[AM05] Mg5RhAg (space group P4/mmm, no. 123): DOS near EF (about ±0.4 eV) = 0.409 states/eV per atom
[MS1] Pt3Al (space group Pm-3m), (311) surface, 7.0 Å film: E_vac − EF = 5.14 eV
[DFT-HSE06] Cs2AgRhF6 (space group Fm-3m), (110) surface, 9.3 Å film: surface energy σ = 0.34 J m⁻²
[WC] WPd4 (10-11) (space group R-3m, no. 166), 4.8 Å thick: DOS near EF (about ±0.2 eV) = 1.246 states/eV per atom